formula, space group, system, theory, remark, result
Co2Al3, C2/m, "(100) surface, 3.7 Å film", DFT (PBEsol), -, density of states within about 0.2 eV of the Fermi level 0.630 states/eV per atom
tetragonal Pb1 Pd1 Ru1 Zn1, No. 99, -, PW91, -, density of states within about 0.2 eV of the Fermi level 0.423 states/eV per atom; mean Fermi velocity 4.844 10⁵ m/s
LaRh2As2, P4/nmm, "(100) surface, 8.7 Å film", DFT (r2SCAN), -, density of states within about 0.2 eV of the Fermi level 0.440 states/eV per atom
hexagonal Pb1 Se2 Ta1, No. 187, "(11-20) facet, 8.5 Å film", DFT (PBE), doubtful, density of states within about 0.2 eV of the Fermi level 0.446 states/eV per atom
monoclinic Bi2 Ni1, No. 12, "(001) facet, 16.4 Å film", DFT (PBEsol), -, density of states within about 0.2 eV of the Fermi level 0.538 states/eV per atom
tetragonal N2 Nb1 Ti1, No. 141, -, DFT (r2SCAN), -, density of states within about 0.2 eV of the Fermi level 0.444 states/eV per atom
Bh CoPt, -, "(11-20) facet, 9.4 Å film", DFT (PBEsol), -, density of states within about 0.2 eV of the Fermi level 1.294 states/eV per atom; spin polarisation near the Fermi level -71.03 %; largest spin moment on one atom 1.989 μB
inverse Heusler Mn2CoSi, -, -, DFT (PBE), -, density of states within about 0.2 eV of the Fermi level 0.752 states/eV per atom; mean Fermi velocity 1.374 10⁵ m/s; spin polarisation near the Fermi level 99.55 %; largest spin moment on one atom 2.529 μB
YAuPb, -, "(110) film, about 10 Å thick", DFT (PBEsol), -, density of states within about 0.2 eV of the Fermi level 0.487 states/eV per atom
orthorhombic Mo1 Re1 S4, No. 51, "2D sheet, 1 layer", PBE+D3(BJ), -, density of states within about 0.2 eV of the Fermi level 0.506 states/eV per atom
trigonal Co2 Fe1, No. 164, "(0001) facet, 6.2 Å film", DFT-LDA, -, density of states within about 0.2 eV of the Fermi level 1.182 states/eV per atom; spin polarisation near the Fermi level -70.51 %; largest spin moment on one atom 2.496 μB
Cu3Sn, P63/mmc, "(0001) surface, 6.4 Å film", MS2, doubtful, density of states within about 0.2 eV of the Fermi level 0.399 states/eV per atom
δ1-MoN, -, "(11-20) facet, 7.1 Å film", DFT-LDA, -, density of states within about 0.2 eV of the Fermi level 0.710 states/eV per atom
MgO, -, "(110) film, about 8 Å thick, with Ni for the outermost Mg", DFT (PBE), -, density of states within about 0.2 eV of the Fermi level 0.372 states/eV per atom; spin polarisation near the Fermi level -6.07 %; largest spin moment on one atom 0.446 μB
Al2Cu, -, "(110) film, about 12 Å thick, with Pt for the outermost Al", DFT (PBEsol), -, density of states within about 0.2 eV of the Fermi level 0.318 states/eV per atom
rhombohedral B1 Ga1 N1 Sb1, No. 160, -, RPBE, -, density of states within about 0.2 eV of the Fermi level 0.125 states/eV per atom